Calculations on neutral antisite Sb on the Ge sublattice (site 1 of 2) in monoclinic Ge2Sb2Te5 (GST225) (space group Cm) (36-atom supercell, referenced to the pure elements) with MACE-MPA-0 (machine-learned potential) yield a formation energy E_f of -0.03 eV. Calculations on a neutral Ge vacancy defect (next to 4 Ge) in trigonal Si4Ge3Sn (space group P3m1) (32-atom supercell, referenced to the pure elements) with DFT-PBE yield a formation energy E_f of 2.09 eV. With PET-OMat-S (machine-learned potential), we obtain for a neutral Fe vacancy defect (next to 8 Fe) in tetragonal MnFe3 (space group P4/mmm) (manganese-rich, 32 atoms/cell) a formation energy E_f of 2.34 eV. With DFT-PBEsol, we obtain for a neutral Ge vacancy defect in monoclinic PdNiGeSi (space group P2_1/m) (32-atom supercell, referenced to the pure elements) a formation energy E_f of 1.69 eV. With DFT-PBEsol, we obtain for neutral antisite Al on the Cu sublattice in tetragonal PtNiCuAl3 (space group I4/mmm) (24-atom supercell, referenced to the pure elements) a formation energy E_f of 0.91 eV. Calculations on a neutral N vacancy defect (site 2 of 2) in hexagonal Nb5C2N3 (space group P-6m2) (40-atom supercell, referenced to the pure elements) with DFT (r2SCAN) (remark: doubtful: it includes the strain energy of another functional's geometry) yield a formation energy E_f of 4.44 eV. With MACE-MPA-0 (machine-learned potential), we obtain for a neutral Al vacancy in ScAlN2 (space group R3m) (28-atom cell, from the pure elements) a formation energy E_f of 7.16 eV. Calculations on a neutral Se vacancy defect in B1 lead monoselenide (selenium-rich, 32 atoms/cell) with DFT-PBE yield a formation energy E_f of 2.19 eV. With DFT-PBE, we obtain for a neutral S-on-Te antisite in SnGeSTe (space group R3m) (28-atom cell, from the pure elements) a formation energy E_f of -0.20 eV. With DFT (LDA), we obtain for neutral antisite Al on the Bi sublattice in rhombohedral perovskite BiAlO3 (40-atom supercell, referenced to the pure elements) (remark: doubtful: it includes the strain energy of another functional's geometry) a formation energy E_f of -1.96 eV. Calculations on a neutral S-on-Se antisite (site 1 of 5) in In8Se5S3 (space group Pm) (32-atom cell, from the pure elements) with r2SCAN+D3(BJ)-ATM (remark: doubtful: it includes the strain energy of another functional's geometry) yield a formation energy E_f of -0.19 eV. Calculations on a neutral Zn vacancy defect (site 3 of 3) in rhombohedral Zn3GeO4 (space group R3m) (32-atom supercell, referenced to the pure elements) with rev-vdW-DF2 (remark: doubtful: the cells may differ in a second way, such as a distortion that only some of them made, so their differences needn't come from the stated change) yield a formation energy E_f of 0.61 eV. With DFT-PBE, we obtain for a neutral Al vacancy defect (next to 8 Al and 4 Ni) in orthorhombic NiAl3 (nickel trialuminide) (space group Cmmm) (nickel-rich, 32 atoms/cell) (remark: doubtful) a formation energy E_f of 0.64 eV. Calculations on neutral antisite Zr on the Ti sublattice in monoclinic ZrTiSe2Te2 (space group P2/m) ((001) biaxial strain ε = -0.8% (indexed on the ordered crystal's axes), 24 atoms per cell, elemental reference states) with PBE+D3(BJ) yield a formation energy E_f of -0.54 eV. With DFT (LDA), we obtain for a neutral Mo vacancy defect in hexagonal KMo2AgC2 (space group P-6m2) (24-atom supercell, referenced to the pure elements) (remark: doubtful: it includes the strain energy of another functional's geometry) a formation energy E_f of 2.72 eV. With PET-OMAD-S (machine-learned potential), we obtain for neutral antisite Na on the Ba sublattice (site 1 of 2) in hexagonal NaBa6Sc (space group P-6m2) (24-atom supercell, referenced to the pure elements) a formation energy E_f of 0.15 eV. With AM05, we obtain for the neutral B interstitial in tetragonal ZrSiTe (zirconium silicon telluride) (space group P4/nmm) (24-atom supercell, referenced to the pure elements) (remark: doubtful: it includes the strain energy of another functional's geometry) a formation energy E_f of 2.04 eV. With DFT-PBE, we obtain for the neutral O interstitial in tetragonal NbW2 (space group I4/mmm) (tungsten-rich, 27 atoms/cell) (remark: doubtful) a formation energy E_f of -0.33 eV. Calculations on a neutral Sn vacancy defect in tetragonal Si2GeSn (space group P-4m2) (32-atom supercell, referenced to the pure elements) with DFT (LDA) yield a formation energy E_f of 2.75 eV. With DFT-PBEsol, we obtain for a neutral Cu vacancy defect (site 2 of 3) in trigonal CdCu3S4 (space group P3m1) (32-atom supercell, referenced to the pure elements) a formation energy E_f of 2.00 eV. Calculations on a neutral Bi vacancy in a sheet of BiSbSeTe2 (35-atom cell, from the pure elements) with DFT-PBE yield a formation energy E_f of 2.72 eV. With PBE+D3, we obtain for a neutral Cu interstitial in HgZnO2 (space group R3m) (28-atom cell, from the pure elements) (remark: doubtful: it includes the strain energy of another functional's geometry) a formation energy E_f of 0.94 eV. Calculations on a neutral O vacancy defect (4-fold site) in orthorhombic SnSiO4 (space group Cmmm) (24-atom supercell, referenced to the pure elements) with WC (remark: doubtful: it includes the strain energy of another functional's geometry) yield a formation energy E_f of 3.29 eV. Calculations on a neutral Hf vacancy defect in trigonal HfNbS4 (space group P-3m1) (24-atom supercell, referenced to the pure elements) with PBE+D3(BJ) yield a formation energy E_f of 8.51 eV. With DFT (LDA), we obtain for a neutral Ta vacancy defect in tetragonal TaNbRu6 (space group P4/mmm) (32-atom supercell, referenced to the pure elements) a formation energy E_f of 4.84 eV. Calculations on neutral antisite Si on the Co sublattice in B20 cobalt monosilicide (cobalt-rich, 32 atoms/cell) with DFT-PBE yield a formation energy E_f of 4.82 eV. Calculations on the neutral Li interstitial in trigonal Sn4SiGe3 (space group P3m1) (32-atom supercell, referenced to the pure elements) with SCAN (remark: doubtful: it includes the strain energy of another functional's geometry) yield a formation energy E_f of -0.19 eV. With PET-OMat-S (machine-learned potential), we obtain for a neutral Te vacancy (next to 1 Hf and 2 Pt) in a sheet of HfPtSe2Te2 (36-atom cell, from the pure elements) a formation energy E_f of 1.19 eV. With DFT-PBE, we obtain for a neutral Zn vacancy defect (site 5 of 5) in 15R-zinc monosulfide (sulfur-rich, 40 atoms/cell) (remark: doubtful: it includes the strain energy of another functional's geometry) a formation energy E_f of 2.19 eV. With DFT-PBE, we obtain for neutral antisite In on the As sublattice (site 2 of 5) in monoclinic In2Ga2AlAs5 (space group Cm) (30-atom supercell, referenced to the pure elements) (remark: doubtful: it includes the strain energy of another functional's geometry) a formation energy E_f of 2.31 eV. With PET-OMat-S (machine-learned potential), we obtain for a neutral C vacancy defect (site 4 of 5) in rhombohedral SnSi4C5 (space group R3m) (40-atom supercell, referenced to the pure elements) a formation energy E_f of 2.72 eV. With PET-OMat-S (machine-learned potential), we obtain for a neutral native Ru interstitial in cubic Ru (elemental ruthenium) (space group Fm-3m) (27-atom supercell, referenced to the pure elements) a formation energy E_f of 7.05 eV.